First-principles data

| Compound | Space group | System | Method | Result |
|---|---|---|---|---|
| lutetium gallium oxide Lu$_5$Ga$_3$O | Fmmm, no. 69 | - | rev-vdW-DF2 | electronic DOS in a window of about ±0.4 eV centered on the Fermi energy 0.524 states/eV per atom |
| iron cobalt phosphide FeCoP$_4$ | P2/m, no. 10 | neutral Co monovacancy (V$_\text{Co}$), 24-atom cell | rMS-RPBEl | electronic DOS in a window of about ±0.4 eV centered on the Fermi energy 0.315 states/eV per atom; spin polarisation of the electronic states near the Fermi level -4.81 %; net magnetic moment of the simulation cell (spin only) 0.838 μB; largest on-site spin moment 0.372 μB |
| Co-Pd compound Co$_4$Pd$_3$ | P3m1, no. 156 | Ir at the Co position (Ir$_\text{Co}$) (site 2 of 8), 12.5% Ir | DFT-HSE06 | electronic DOS in a window of about ±0.4 eV centered on the Fermi energy 0.458 states/eV per atom; spin polarisation of the electronic states near the Fermi level -46.89 %; net magnetic moment of the simulation cell (spin only) 16.95 μB; largest on-site spin moment 2.339 μB |
| hafnium titanium aluminum carbide HfTi$_5$AlC$_3$ | R3m, no. 160 | Nb at the Hf position (Nb$_\text{Hf}$), 1 in 4 | DFT-r2SCAN | electronic DOS in a window of about ±0.4 eV centered on the Fermi energy 0.476 states/eV per atom |
| Ru5CuAl6 | C2/m | Si substituting for Al (next to 6 Al, 2 Cu and 6 Ru), 1 in 12 | DFT-r2SCAN | electronic DOS in a window of about ±0.4 eV centered on the Fermi energy 0.385 states/eV per atom |
| La4AsTe3 | Cmmm | Cl substituting for Te (site 2 of 2), 1 in 12 | DFT-HSE06 | electronic DOS in a window of about ±0.4 eV centered on the Fermi energy 0.425 states/eV per atom |
| Pd-Ni compound Pd$_4$Ni | R$\bar{3}$m, no. 166 | neutral antisite Ni on the Pd sublattice (Ni$_\text{Pd}$) (next to 3 Ni and 9 Pd), 35-atom cell | DFT-PBEsol | electronic DOS in a window of about ±0.4 eV centered on the Fermi energy 1.521 states/eV per atom; spin polarisation of the electronic states near the Fermi level -35.63 %; net magnetic moment of the simulation cell (spin only) 14.79 μB; largest on-site spin moment 0.915 μB |
| scandium cobalt platinum silicide Sc$_2$CoPt$_3$Si$_4$ | P$\bar{4}$m2, no. 115 | - | HISS | electronic DOS in a window of about ±0.4 eV centered on the Fermi energy 0.296 states/eV per atom |
| V-Ni-Ga compound VNiGa | I4mm, no. 107 | neutral antisite vanadium on the Ni sublattice, 27-atom cell | DFT-PBEsol | electronic DOS in a window of about ±0.4 eV centered on the Fermi energy 0.845 states/eV per atom; spin polarisation of the electronic states near the Fermi level -2.18 %; net magnetic moment of the simulation cell (spin only) 1.164 μB; largest on-site spin moment 0.596 μB |
| ruthenium cobalt nickel silicide Ru$_2$Co$_2$NiSi$_{10}$ | C2/m, no. 12 | - | WC | electronic DOS in a window of about ±0.4 eV centered on the Fermi energy 0.294 states/eV per atom |
| iron germanide Fe$_{13}$Ge$_3$ | Pm$\bar{3}$m, no. 221 | Ir at the Fe position (Ir$_\text{Fe}$) (site 2 of 4), 1 in 26 | DFT-PBEsol | electronic DOS in a window of about ±0.4 eV centered on the Fermi energy 0.976 states/eV per atom; spin polarisation of the electronic states near the Fermi level -3.26 %; net magnetic moment of the simulation cell (spin only) 48.16 μB; largest on-site spin moment 2.500 μB |
| Ba-Pd-Au compound Ba$_3$Pd$_4$Au$_4$ | I$\bar{4}$2m, no. 121 | neutral H at an interstitial site (H$_\text{i}$), 33-atom cell | r²SCAN+SOC | electronic DOS in a window of about ±0.4 eV centered on the Fermi energy 0.210 states/eV per atom |
| Pd5Si | Cmcm | Pb substituting for Si, 1 in 6 | r²SCAN+rVV10 | electronic DOS in a window of about ±0.4 eV centered on the Fermi energy 0.679 states/eV per atom |
| Y2CrAgC | P4/mmm | In substituting for Ag, 1 in 6 | r²SCAN+rVV10 | electronic DOS in a window of about ±0.4 eV centered on the Fermi energy 0.372 states/eV per atom; spin polarisation of the electronic states near the Fermi level -2.55 %; net magnetic moment of the simulation cell (spin only) 15.38 μB; largest on-site spin moment 2.582 μB |
| Hf$_2$Pt$_3$Se$_5$Te$_5$ | P1, no. 1 | - | HSE06+D3(BJ) | electronic DOS in a window of about ±0.4 eV centered on the Fermi energy 0.192 states/eV per atom |
| MgNb2Ir2 | P4/mbm | W substituting for Nb, 1 in 12 | r²SCAN+SOC | electronic DOS in a window of about ±0.4 eV centered on the Fermi energy 0.589 states/eV per atom |
| Mo2RuAl5 | P4/mmm | neutral Ru vacancy, 32-atom cell | DFT-PBEsol | electronic DOS in a window of about ±0.4 eV centered on the Fermi energy 0.662 states/eV per atom |
| InAl$_5$N$_3$As$_3$ | Cm, no. 8 | neutral N monovacancy (V$_\text{N}$) (next to 4 Al), 36-atom cell | DFT-PBEsol | electronic DOS in a window of about ±0.4 eV centered on the Fermi energy 0.116 states/eV per atom |
| Mg-La-Y compound MgLa$_2$Y | C2/m, no. 12 | - | DFT-PBEsol | electronic DOS in a window of about ±0.4 eV centered on the Fermi energy 1.202 states/eV per atom |
| Sn$_3$Si$_4$C$_3$ | P1, no. 1 | B at the C position (B$_\text{C}$) (site 3 of 3), 1 in 9 | DFT-PBEsol | electronic DOS in a window of about ±0.4 eV centered on the Fermi energy 0.186 states/eV per atom |
| titanium germanide Ti$_5$Ge$_3$ | P6$_3$/mcm, no. 193 | Ru at the Ge position (Ru$_\text{Ge}$), 1 in 12 | DFT-PBEsol | electronic DOS in a window of about ±0.4 eV centered on the Fermi energy 0.835 states/eV per atom |
| Pt3GaO8 | R-3m | Hg substituting for Ga, 1 in 4 | rVV10 | electronic DOS in a window of about ±0.4 eV centered on the Fermi energy 0.592 states/eV per atom |
| La$_8$P$_4$S$_3$ | C2/m, no. 12 | neutral La monovacancy (V$_\text{La}$) (next to 3 P and 3 S), 30-atom cell | DFT-PBEsol | electronic DOS in a window of about ±0.4 eV centered on the Fermi energy 0.552 states/eV per atom |
| Ga$_5$N$_4$P | R3m, no. 160 | neutral Ga monovacancy (V$_\text{Ga}$) (site 2 of 5), 30-atom cell | DFT-HSE06 | electronic DOS in a window of about ±0.4 eV centered on the Fermi energy 0.239 states/eV per atom |